Relaxed structures from a DFT study of these cases:
- bis(ethylcyclopentadienyl)ruthenium adsorbed on a full inhibitor layer of aniline (bound by aniline → C6H6N* + H*; 2.7 per nm²) on bare NiSi(010), in the setting Pnma, whose b is the shortest axis
- the reaction Ru(EtCp)2 → C14H17Ru* + H* (by C-H scission; Ru(EtCp)2 = bis(ethylcyclopentadienyl)ruthenium) at a full inhibitor layer of aniline (bound by aniline → C6H6N* + H*; 2.7 per nm²) on bare NiSi(010), in the setting Pnma, whose b is the shortest axis
- the reaction [C6H5N]H* + Ru(EtCp)2 → [C6H5N]Ru(EtCp)* + EtCpH (Ru(EtCp)2 = bis(ethylcyclopentadienyl)ruthenium) at a full inhibitor layer of aniline (bound by aniline → C6H6N* + H*; 2.7 per nm²) on bare NiSi(010), in the setting Pnma, whose b is the shortest axis
- bis(ethylcyclopentadienyl)ruthenium adsorbed on a full inhibitor layer of aniline (bound by aniline → C6H6N* + H*; 2.7 per nm²), less one molecule per cell, on bare NiSi(010), in the setting Pnma, whose b is the shortest axis
- the reaction Ru(EtCp)2 → Ru(EtCp)* + EtCp* (Ru(EtCp)2 = bis(ethylcyclopentadienyl)ruthenium) at a full inhibitor layer of aniline (bound by aniline → C6H6N* + H*; 2.7 per nm²), less one molecule per cell, on bare NiSi(010), in the setting Pnma, whose b is the shortest axis
- the reaction Ru(EtCp)2 → C14H17Ru* + H* (by C-H scission; Ru(EtCp)2 = bis(ethylcyclopentadienyl)ruthenium) at a full inhibitor layer of aniline (bound by aniline → C6H6N* + H*; 2.7 per nm²), less one molecule per cell, on bare NiSi(010), in the setting Pnma, whose b is the shortest axis
- the reaction [C6H5N]H* + Ru(EtCp)2 → [C6H5N]Ru(EtCp)* + EtCpH (Ru(EtCp)2 = bis(ethylcyclopentadienyl)ruthenium) at a full inhibitor layer of aniline (bound by aniline → C6H6N* + H*; 2.7 per nm²), less one molecule per cell, on bare NiSi(010), in the setting Pnma, whose b is the shortest axis

They can include metastable forms and reference structures, such as a clean host or a free molecule. Learned potentials proposed many of the starting structures, and made any amorphous part.

A slab (C32H39N3Ni40RuSi40), relaxed in r2SCAN+rVV10 with the first 32 atoms held:
155
Lattice="10.1792 0 0 0 11.0949 0 0 0 30" pbc="T T F"
Si 4.181 0.468 6
Si 9.271 0.468 6
Si 1.636 2.305 6
Si 6.726 2.305 6
Ni 5.048 3.819 6
Ni 10.138 3.819 6
Ni 2.503 4.502 6
Ni 7.593 4.502 6
Si 4.181 6.016 6
Si 9.271 6.016 6
Si 1.636 7.853 6
Si 6.726 7.853 6
Ni 5.048 9.367 6
Ni 10.138 9.367 6
Ni 2.503 10.049 6
Ni 7.593 10.049 6
Ni 2.586 1.045 7.674
Ni 7.676 1.045 7.674
Ni 0.041 1.728 7.674
Ni 5.131 1.728 7.674
Si 3.453 3.242 7.674
Si 8.543 3.242 7.674
Si 0.908 5.079 7.674
Si 5.998 5.079 7.674
Ni 2.586 6.593 7.674
Ni 7.676 6.593 7.674
Ni 0.041 7.276 7.674
Ni 5.131 7.276 7.674
Si 3.453 8.79 7.674
Si 8.543 8.79 7.674
Si 0.908 10.626 7.674
Si 5.998 10.626 7.674
Si 1.602 2.412 9.246
Si 4.234 0.396 9.292
Si 9.216 0.408 9.293
Si 6.739 2.31 9.328
Ni 5.062 3.835 9.324
Ni 2.51 4.553 9.34
Si 1.636 7.854 9.331
Ni 5.055 9.319 9.314
Ni 10.111 9.324 9.32
Ni 10.092 3.862 9.374
Ni 7.569 4.519 9.39
Si 4.217 6.036 9.351
Si 9.23 6.066 9.379
Si 6.745 7.795 9.397
Ni 2.493 10.011 9.358
Ni 7.56 10.003 9.396
Ni 2.558 1.031 10.693
Ni 0.025 1.675 10.874
Si 3.507 3.177 10.917
Ni 5.172 1.715 10.96
Si 8.5 3.148 10.99
Si 0.91 5.181 10.998
Ni 2.619 6.64 10.995
Si 0.81 10.633 10.96
Si 5.925 10.62 11.035
Ni 7.651 1.04 11.053
Si 5.982 5.094 11.103
Ni 0.075 7.286 11.074
Ni 5.149 7.273 11.078
Si 8.569 8.746 11.071
Si 3.549 8.829 11.07
Ni 7.691 6.621 11.197
Ni 10.161 3.719 12.318
Ni 2.46 4.386 12.374
Ni 2.424 10.21 12.379
Si 4.021 0.617 12.528
Si 1.718 2.235 12.451
Ni 7.59 4.411 12.505
Ni 7.536 10.056 12.462
Si 9.279 0.462 12.61
Ni 4.971 3.766 12.6
Si 4.099 5.895 12.607
Si 1.71 8.054 12.587
Ni 10.091 9.429 12.637
Si 6.708 2.294 12.736
Si 9.362 5.863 12.724
Ni 4.951 9.577 12.742
Si 6.609 7.972 12.761
H 9.425 1.134 13.942
H 2.154 7.499 13.9
H 4.133 6.374 14.023
H 8.56 8.579 14.389
C 6.397 1.653 14.524
C 10.034 6.296 14.474
N 4.805 3.503 14.638
H 7.625 5.588 14.594
C 6.388 7.355 14.567
N 9.558 8.708 14.558
H 7.691 11.03 14.606
H 0.41 4.231 14.653
N 4.674 9.104 14.693
H 3.681 8.865 14.752
H 3.821 3.566 14.895
H 5.245 4.359 14.984
C 6.941 0.519 15.139
C 0.508 5.22 15.097
C 10.153 7.541 15.117
C 6.948 6.218 15.168
H 9.669 9.504 15.181
H 4.792 9.988 15.19
C 5.415 2.345 15.25
C 5.447 8.057 15.333
H 1.99 1.729 15.617
H 9.603 2.38 16.136
C 1.314 5.367 16.216
C 0.774 7.701 16.247
C 6.521 0.08 16.39
C 1.361 1.28 16.372
C 4.972 1.912 16.497
C 6.645 5.839 16.471
C 10.178 1.614 16.636
H 1.804 4.496 16.635
C 5.144 7.7 16.642
H 0.886 8.695 16.667
C 1.462 6.626 16.789
H 6.954 10.277 16.818
H 7.107 4.952 16.892
H 4.172 2.445 17.004
C 5.526 0.774 17.072
C 1.726 0.2 17.234
C 5.752 6.595 17.225
H 4.401 8.274 17.189
H 2.697 10.822 17.265
C 9.704 0.739 17.661
H 2.097 6.767 17.657
H 5.174 0.431 18.039
C 0.59 10.954 18.046
H 8.709 0.738 18.081
H 5.515 6.314 18.245
Ru 1.159 1.91 18.471
H 3.151 4.096 18.513
H 10.129 9.012 18.644
H 8.255 3.125 18.657
H 0.547 4.757 18.719
H 2.444 8.965 18.788
C 2.412 3.59 19.119
C 0.49 9.865 19.073
C 1.036 3.951 19.244
H 8.437 4.724 19.378
C 8.201 3.68 19.596
C 1.84 9.391 19.593
H 10.054 10.225 19.902
C 2.651 2.465 19.967
H 7.173 3.642 19.961
H 2.402 10.224 20.024
H 3.597 1.964 20.106
C 0.41 3.053 20.166
H 1.718 8.621 20.355
C 1.419 2.137 20.612
C 9.164 3.095 20.624
H 8.853 2.08 20.891
H 1.265 1.334 21.319
H 9.108 3.683 21.548

A slab (C32H39N3Ni40RuSi40), relaxed in r2SCAN+rVV10 with the first 32 atoms held:
155
Lattice="10.1792 0 0 0 11.0949 0 0 0 30" pbc="T T F"
Si 4.181 0.468 6
Si 9.271 0.468 6
Si 1.636 2.305 6
Si 6.726 2.305 6
Ni 5.048 3.819 6
Ni 10.138 3.819 6
Ni 2.503 4.502 6
Ni 7.593 4.502 6
Si 4.181 6.016 6
Si 9.271 6.016 6
Si 1.636 7.853 6
Si 6.726 7.853 6
Ni 5.048 9.367 6
Ni 10.138 9.367 6
Ni 2.503 10.049 6
Ni 7.593 10.049 6
Ni 2.586 1.045 7.674
Ni 7.676 1.045 7.674
Ni 0.041 1.728 7.674
Ni 5.131 1.728 7.674
Si 3.453 3.242 7.674
Si 8.543 3.242 7.674
Si 0.908 5.079 7.674
Si 5.998 5.079 7.674
Ni 2.586 6.593 7.674
Ni 7.676 6.593 7.674
Ni 0.041 7.276 7.674
Ni 5.131 7.276 7.674
Si 3.453 8.79 7.674
Si 8.543 8.79 7.674
Si 0.908 10.626 7.674
Si 5.998 10.626 7.674
Si 1.601 2.412 9.247
Si 4.233 0.394 9.291
Si 9.218 0.408 9.294
Si 6.741 2.311 9.327
Ni 5.061 3.837 9.325
Ni 2.51 4.554 9.339
Si 1.635 7.853 9.331
Ni 5.055 9.319 9.315
Ni 10.111 9.324 9.32
Ni 10.093 3.862 9.372
Ni 7.57 4.52 9.39
Si 4.216 6.039 9.352
Si 9.23 6.068 9.38
Si 6.746 7.796 9.397
Ni 2.492 10.01 9.357
Ni 7.561 10.002 9.396
Ni 2.557 1.03 10.693
Ni 0.029 1.671 10.879
Si 3.503 3.176 10.915
Ni 5.17 1.715 10.955
Si 8.504 3.146 10.987
Si 0.91 5.182 10.997
Ni 2.618 6.643 10.997
Si 0.81 10.629 10.964
Si 5.927 10.621 11.036
Ni 7.654 1.039 11.052
Si 5.98 5.099 11.1
Ni 0.076 7.287 11.077
Ni 5.149 7.277 11.08
Si 8.571 8.749 11.075
Si 3.548 8.832 11.072
Ni 7.691 6.625 11.197
Ni 10.164 3.715 12.314
Ni 2.46 4.387 12.373
Ni 2.422 10.21 12.384
Si 4.02 0.619 12.526
Si 1.725 2.232 12.461
Ni 7.588 4.411 12.496
Ni 7.539 10.061 12.465
Si 9.284 0.465 12.619
Ni 4.97 3.77 12.594
Si 4.098 5.899 12.607
Si 1.71 8.053 12.592
Ni 10.092 9.428 12.647
Si 6.702 2.296 12.721
Si 9.361 5.857 12.719
Ni 4.95 9.581 12.744
Si 6.611 7.98 12.761
H 2.151 7.499 13.906
H 9.424 1.145 13.953
H 4.136 6.377 14.023
H 8.571 8.568 14.404
C 6.398 1.663 14.51
C 10.029 6.268 14.471
N 4.797 3.506 14.627
H 0.386 4.195 14.642
H 7.616 5.59 14.586
C 6.39 7.366 14.568
N 9.571 8.685 14.571
H 7.656 11.01 14.567
N 4.687 9.127 14.702
H 3.69 8.919 14.79
H 3.804 3.515 14.854
H 5.183 4.379 14.995
C 6.943 0.528 15.121
C 0.494 5.182 15.088
C 10.153 7.507 15.123
C 6.94 6.22 15.161
H 9.696 9.474 15.201
H 4.842 10.012 15.187
C 5.442 2.372 15.251
C 5.447 8.065 15.336
H 1.739 1.06 15.731
C 1.3 5.319 16.208
C 0.762 7.651 16.264
C 6.567 0.121 16.396
C 5.053 1.978 16.527
C 6.62 5.825 16.455
C 1.396 0.506 16.595
H 9.359 0.837 16.551
H 1.802 4.446 16.609
C 5.127 7.692 16.636
H 0.86 8.632 16.713
C 1.445 6.569 16.798
H 6.995 10.315 16.82
H 7.07 4.927 16.866
C 0.036 0.374 17.023
C 5.625 0.854 17.11
H 4.283 2.534 17.053
C 5.722 6.575 17.209
H 4.376 8.259 17.18
H 8.314 8.72 17.455
H 3.287 10.767 17.451
C 2.213 10.857 17.502
H 2.072 6.702 17.672
H 5.33 0.551 18.109
H 5.472 6.281 18.222
C 0.002 10.644 18.2
H 8.083 2.314 18.316
H 0.168 4.037 18.266
H 2.841 3.735 18.405
C 8.509 8.784 18.528
C 1.358 10.268 18.489
Ru 1.177 1.315 18.629
H 9.273 8.039 18.754
H 8.161 10.908 18.787
H 8.042 3.975 18.91
C 8.967 10.185 18.945
C 2.113 3.249 19.038
C 0.695 3.419 18.977
H 7.591 8.502 19.049
C 7.895 2.932 19.197
H 1.672 9.645 19.315
H 6.847 2.811 19.479
C 0.096 2.621 20.004
H 9.183 10.188 20.018
C 2.404 2.338 20.1
C 8.819 2.546 20.345
H 3.385 1.998 20.397
H 8.59 1.533 20.691
C 1.16 1.952 20.694
H 8.627 3.207 21.2
H 1.036 1.263 21.517

A slab (C32H39N3Ni40RuSi40), relaxed in r2SCAN+rVV10 with the first 32 atoms held:
155
Lattice="10.1792 0 0 0 11.0949 0 0 0 30" pbc="T T F"
Si 4.181 0.468 6
Si 9.271 0.468 6
Si 1.636 2.305 6
Si 6.726 2.305 6
Ni 5.048 3.819 6
Ni 10.138 3.819 6
Ni 2.503 4.502 6
Ni 7.593 4.502 6
Si 4.181 6.016 6
Si 9.271 6.016 6
Si 1.636 7.853 6
Si 6.726 7.853 6
Ni 5.048 9.367 6
Ni 10.138 9.367 6
Ni 2.503 10.049 6
Ni 7.593 10.049 6
Ni 2.586 1.045 7.674
Ni 7.676 1.045 7.674
Ni 0.041 1.728 7.674
Ni 5.131 1.728 7.674
Si 3.453 3.242 7.674
Si 8.543 3.242 7.674
Si 0.908 5.079 7.674
Si 5.998 5.079 7.674
Ni 2.586 6.593 7.674
Ni 7.676 6.593 7.674
Ni 0.041 7.276 7.674
Ni 5.131 7.276 7.674
Si 3.453 8.79 7.674
Si 8.543 8.79 7.674
Si 0.908 10.626 7.674
Si 5.998 10.626 7.674
Si 4.208 0.444 9.313
Si 9.252 0.405 9.296
Si 6.686 2.319 9.323
Si 1.651 2.381 9.276
Ni 2.508 4.531 9.331
Si 4.196 6.017 9.325
Si 1.648 7.873 9.321
Ni 5.033 9.342 9.295
Ni 10.13 9.335 9.325
Ni 5.019 3.837 9.35
Ni 10.134 3.841 9.37
Ni 7.569 4.509 9.375
Si 9.26 6.018 9.358
Si 6.742 7.829 9.354
Ni 2.501 10.032 9.366
Ni 7.563 10.016 9.372
Ni 2.594 1.052 10.828
Ni 0.093 1.68 10.866
Si 8.54 3.107 10.944
Ni 7.628 1.028 10.952
Ni 2.623 6.651 10.972
Ni 0.087 7.247 11.038
Ni 5.127 7.298 10.973
Si 8.576 8.704 11.015
Si 0.888 10.631 10.996
Si 5.892 10.668 10.974
Ni 5.096 1.705 11.055
Si 3.424 3.209 11.053
Si 0.99 5.124 11.051
Si 5.963 5.128 11.056
Ni 7.685 6.6 11.102
Si 3.53 8.874 11.125
Ni 10.147 3.715 12.338
Ni 7.536 10.056 12.332
Ni 7.592 4.401 12.384
Si 9.24 0.459 12.496
Ni 5.045 3.806 12.594
Ni 2.463 4.388 12.644
Si 4.117 5.923 12.566
Si 1.666 8.008 12.567
Si 6.592 7.966 12.634
Ni 10.071 9.406 12.583
Ni 2.435 10.197 12.553
Si 1.651 2.163 12.671
Si 6.733 2.27 12.658
Si 9.309 5.861 12.665
Ni 5.003 9.651 12.683
Si 3.978 0.724 12.867
H 9.325 1.266 13.748
H 4.294 6.624 13.853
H 1.911 7.425 13.922
H 1.627 5.111 14.056
H 8.472 8.669 14.17
C 6.681 1.755 14.496
H 7.113 5.405 14.461
C 9.581 6.214 14.516
C 6.448 7.448 14.465
N 9.454 8.663 14.465
Ru 2.442 1.15 14.644
N 5.071 3.563 14.607
H 7.791 11.011 14.582
H 4.121 3.161 14.709
N 5.17 9.494 14.672
C 2.339 4.724 14.821
H 1.833 9.299 14.788
H 4.181 9.319 14.831
H 9.478 4.101 14.857
H 10.042 0.097 15.048
H 5.022 4.459 15.091
C 6.802 6.245 15.082
H 9.557 9.433 15.118
H 5.358 10.408 15.085
C 7.303 0.695 15.167
C 9.704 7.445 15.169
C 5.947 2.646 15.283
H 1.145 2.993 15.305
C 9.628 5.071 15.331
C 5.919 8.435 15.3
C 1.872 10.2 15.379
C 2.113 3.445 15.49
C 0.786 0.023 15.594
H 3.134 6.639 15.57
C 2.915 5.594 15.741
C 2.848 10.459 16.398
C 6.761 6.088 16.461
C 9.958 7.52 16.539
C 7.29 0.588 16.552
C 1.163 0.872 16.647
H 3.713 9.86 16.618
C 5.942 2.573 16.673
C 9.814 5.133 16.701
C 5.977 8.342 16.686
C 2.561 3.648 16.838
H 7.049 5.142 16.901
H 0.572 1.69 17.031
C 3.07 4.921 16.987
H 10.07 8.496 17.005
H 7.792 10.851 17.035
C 2.434 0.441 17.173
H 5.352 3.289 17.236
C 6.638 1.555 17.314
H 9.825 4.224 17.29
C 10.006 6.367 17.306
C 6.424 7.166 17.271
H 5.638 9.169 17.299
H 2.477 2.944 17.643
H 3.556 7.579 17.718
H 3.88 1.614 18.239
H 4.725 5.41 18.244
C 3.63 5.479 18.26
C 3.096 0.881 18.446
H 6.639 1.495 18.397
H 10.164 6.435 18.376
H 6.464 7.078 18.351
C 3.245 6.929 18.537
H 2.166 7.036 18.646
H 4.55 10.381 18.7
H 2.353 1.391 19.067
H 3.302 4.843 19.09
C 3.705 10.818 19.233
H 3.723 7.295 19.449
H 2.975 10.025 19.407
H 4.075 0.072 20.199

A slab (C32H39N3Ni40RuSi40), relaxed in r2SCAN+rVV10 with the first 32 atoms held:
155
Lattice="10.1792 0 0 0 11.0949 0 0 0 30" pbc="T T F"
Si 4.181 0.468 6
Si 9.271 0.468 6
Si 1.636 2.305 6
Si 6.726 2.305 6
Ni 5.048 3.819 6
Ni 10.138 3.819 6
Ni 2.503 4.502 6
Ni 7.593 4.502 6
Si 4.181 6.016 6
Si 9.271 6.016 6
Si 1.636 7.853 6
Si 6.726 7.853 6
Ni 5.048 9.367 6
Ni 10.138 9.367 6
Ni 2.503 10.049 6
Ni 7.593 10.049 6
Ni 2.586 1.045 7.674
Ni 7.676 1.045 7.674
Ni 0.041 1.728 7.674
Ni 5.131 1.728 7.674
Si 3.453 3.242 7.674
Si 8.543 3.242 7.674
Si 0.908 5.079 7.674
Si 5.998 5.079 7.674
Ni 2.586 6.593 7.674
Ni 7.676 6.593 7.674
Ni 0.041 7.276 7.674
Ni 5.131 7.276 7.674
Si 3.453 8.79 7.674
Si 8.543 8.79 7.674
Si 0.908 10.626 7.674
Si 5.998 10.626 7.674
Si 9.255 0.449 9.321
Si 4.161 0.451 9.322
Si 1.642 2.326 9.333
Si 6.731 2.314 9.318
Ni 5.043 3.82 9.33
Si 4.202 6 9.331
Si 1.629 7.864 9.32
Ni 5.046 9.343 9.312
Ni 10.12 9.35 9.319
Ni 10.124 3.823 9.36
Ni 2.506 4.504 9.363
Ni 7.576 4.508 9.378
Si 9.242 6.033 9.356
Si 6.748 7.819 9.375
Ni 2.482 10.047 9.359
Ni 7.572 10.028 9.366
Ni 7.659 1.026 10.998
Ni 2.561 1.086 11.01
Ni 0.057 1.702 10.988
Ni 5.152 1.727 10.958
Si 8.527 3.137 10.977
Si 3.486 3.185 11.03
Si 0.889 5.158 10.976
Ni 2.603 6.605 10.957
Ni 0.069 7.266 11.039
Ni 5.156 7.261 11.017
Si 3.495 8.746 10.988
Si 8.568 8.73 11.005
Si 0.839 10.667 10.988
Si 5.921 10.65 11.002
Si 5.991 5.117 11.052
Ni 7.713 6.616 11.151
Ni 2.452 10.082 12.343
Ni 10.108 3.804 12.386
Ni 2.41 4.443 12.406
Ni 7.629 4.457 12.43
Ni 7.517 10.012 12.393
Si 9.226 0.428 12.596
Si 4.127 0.459 12.56
Si 6.714 2.323 12.62
Ni 5.026 3.841 12.588
Si 4.095 5.917 12.571
Si 1.684 7.988 12.568
Ni 4.961 9.419 12.589
Ni 10.08 9.404 12.559
Si 6.633 7.896 12.72
Si 1.592 2.314 12.751
Si 9.375 5.938 12.764
H 4.237 1.032 13.918
H 2.083 7.449 13.905
H 9.343 0.982 13.981
H 4.114 6.417 13.983
H 8.462 8.731 14.266
H 7.097 10.747 14.306
C 6.479 1.716 14.402
C 9.987 6.474 14.532
N 9.458 8.868 14.452
C 1.926 1.807 14.574
N 5.269 3.813 14.633
C 6.437 7.364 14.56
H 3.666 8.694 14.583
N 4.636 9.019 14.569
H 7.776 5.686 14.717
H 5.773 4.676 14.846
H 1.807 10.674 14.812
C 6.707 0.454 14.947
H 0.371 4.439 14.909
H 4.345 3.922 15.043
H 9.558 9.714 15.007
H 4.646 9.927 15.037
C 10.029 7.754 15.116
C 2.092 0.539 15.24
C 5.892 2.661 15.244
H 2.44 3.848 15.305
C 0.419 5.46 15.282
C 7.084 6.329 15.25
C 5.458 8.061 15.282
H 8.511 2.582 15.503
C 2.444 2.784 15.497
H 8.791 0.005 16.27
C 6.424 0.169 16.276
C 0.519 8.011 16.307
C 8.956 2.23 16.419
C 2.752 0.724 16.505
Ru 0.863 1.748 16.546
C 1.103 5.705 16.47
C 5.798 2.455 16.613
C 6.848 6.059 16.595
C 5.182 7.78 16.616
C 2.955 2.133 16.662
H 0.53 9.029 16.686
H 6.587 10.263 16.664
C 9.124 0.866 16.816
H 1.562 4.878 16.999
C 1.171 6.992 16.983
C 6.061 1.197 17.135
H 7.389 5.254 17.081
H 4.381 8.311 17.117
H 4.15 10.392 17.202
H 5.466 3.266 17.251
C 5.898 6.797 17.289
C 9.522 3.043 17.442
H 9.566 4.121 17.444
H 2.478 9.901 17.369
H 3.384 2.616 17.523
C 3.155 10.756 17.476
H 1.702 7.197 17.906
H 8.494 9.398 18.001
C 9.769 0.826 18.09
H 5.969 1.015 18.199
H 5.69 6.591 18.333
C 10.035 2.183 18.458
H 0.637 10.099 18.564
C 3.2 0.125 18.927
C 9.975 10.694 18.931
C 8.73 9.808 18.985
H 3.965 0.89 19.069
H 2.247 0.559 19.226
H 7.861 10.374 19.33
H 0.348 2.497 19.368
H 3.433 10.39 19.597
H 8.882 8.964 19.66
H 0.071 11.005 19.943

A slab (C32H39N3Ni40RuSi40), relaxed in r2SCAN+rVV10 with the first 32 atoms held:
155
Lattice="10.1792 0 0 0 11.0949 0 0 0 30" pbc="T T F"
Si 4.181 0.468 6
Si 9.271 0.468 6
Si 1.636 2.305 6
Si 6.726 2.305 6
Ni 5.048 3.819 6
Ni 10.138 3.819 6
Ni 2.503 4.502 6
Ni 7.593 4.502 6
Si 4.181 6.016 6
Si 9.271 6.016 6
Si 1.636 7.853 6
Si 6.726 7.853 6
Ni 5.048 9.367 6
Ni 10.138 9.367 6
Ni 2.503 10.049 6
Ni 7.593 10.049 6
Ni 2.586 1.045 7.674
Ni 7.676 1.045 7.674
Ni 0.041 1.728 7.674
Ni 5.131 1.728 7.674
Si 3.453 3.242 7.674
Si 8.543 3.242 7.674
Si 0.908 5.079 7.674
Si 5.998 5.079 7.674
Ni 2.586 6.593 7.674
Ni 7.676 6.593 7.674
Ni 0.041 7.276 7.674
Ni 5.131 7.276 7.674
Si 3.453 8.79 7.674
Si 8.543 8.79 7.674
Si 0.908 10.626 7.674
Si 5.998 10.626 7.674
Si 4.167 0.45 9.319
Si 9.256 0.435 9.307
Si 1.649 2.339 9.321
Si 6.721 2.319 9.309
Ni 5.04 3.823 9.327
Si 4.204 6.001 9.332
Si 1.633 7.867 9.316
Ni 5.047 9.342 9.309
Ni 10.121 9.346 9.317
Ni 10.126 3.826 9.35
Ni 2.51 4.509 9.361
Ni 7.573 4.511 9.379
Si 9.24 6.031 9.351
Si 6.744 7.816 9.375
Ni 2.484 10.048 9.352
Ni 7.569 10.023 9.362
Ni 7.66 1.021 10.971
Ni 2.569 1.092 10.984
Ni 0.058 1.704 10.956
Ni 5.155 1.728 10.965
Si 8.523 3.127 10.953
Si 3.497 3.191 11.035
Si 0.892 5.164 10.963
Ni 2.607 6.611 10.958
Ni 0.072 7.271 11.024
Ni 5.149 7.253 11.021
Si 8.567 8.726 11
Si 3.495 8.75 10.978
Si 0.837 10.673 10.978
Si 5.917 10.655 10.995
Si 5.981 5.108 11.061
Ni 7.71 6.616 11.153
Ni 2.454 10.102 12.32
Ni 10.098 3.804 12.355
Ni 2.408 4.447 12.396
Ni 7.638 4.452 12.409
Ni 7.516 10.018 12.376
Si 9.228 0.438 12.574
Si 4.124 0.472 12.569
Si 6.742 2.308 12.608
Ni 5.036 3.826 12.618
Si 4.097 5.903 12.585
Si 1.688 8.016 12.552
Ni 4.952 9.428 12.578
Ni 10.068 9.416 12.561
Si 1.579 2.319 12.699
Si 9.383 5.934 12.748
Si 6.621 7.906 12.714
H 4.207 1.02 13.944
H 2.151 7.508 13.879
H 9.341 1.008 13.955
H 4.121 6.406 13.993
H 8.418 8.634 14.242
H 7.157 10.682 14.229
C 6.547 1.656 14.381
N 9.394 8.85 14.45
C 1.871 1.833 14.519
C 10.107 6.504 14.462
H 3.619 8.641 14.514
N 4.577 9.003 14.535
C 6.429 7.402 14.568
N 5.463 3.806 14.688
H 6.17 4.543 14.687
H 0.797 4.562 14.686
H 7.886 5.838 14.799
C 6.756 0.37 14.887
H 1.452 10.754 14.868
H 9.403 9.683 15.034
H 4.537 9.901 15.018
H 2.726 3.797 15.1
C 0.75 5.565 15.099
C 10.063 7.771 15.076
C 1.865 0.59 15.244
C 5.98 2.585 15.255
H 4.703 4.162 15.261
C 7.127 6.43 15.299
C 5.411 8.07 15.264
C 2.555 2.766 15.372
H 8.942 3.982 15.896
H 8.323 1.394 15.985
C 6.444 0.029 16.198
C 1.525 5.866 16.215
C 0.597 8.063 16.233
C 2.576 0.741 16.484
Ru 0.858 2.062 16.522
H 6.587 10.107 16.546
C 2.984 2.11 16.561
C 5.827 2.311 16.607
H 2.158 5.103 16.649
C 6.878 6.174 16.643
C 5.124 7.801 16.597
C 8.891 1.913 16.726
C 9.236 3.29 16.672
H 0.499 9.054 16.663
C 1.443 7.122 16.797
C 6.028 1.021 17.078
H 4.298 8.316 17.073
H 7.463 5.421 17.163
H 3.927 10.385 17.183
H 5.513 3.103 17.277
C 5.873 6.868 17.303
H 2.249 9.918 17.339
H 3.485 2.568 17.396
H 8.853 10.423 17.549
C 2.934 10.761 17.458
H 2.016 7.362 17.686
C 10.072 3.57 17.793
C 9.496 1.32 17.875
H 0.324 4.527 18.042
H 5.855 0.792 18.122
H 5.658 6.674 18.348
C 9.333 11.002 18.343
C 0.057 2.358 18.529
H 0.132 10.544 18.514
C 2.981 0.101 18.918
H 3.657 0.947 19.058
H 1.996 0.409 19.267
H 0.636 2.251 19.435
H 7.525 0.255 19.499
H 3.335 10.381 19.554
C 8.509 10.898 19.628
H 8.373 9.855 19.922
H 9.005 0.325 20.449
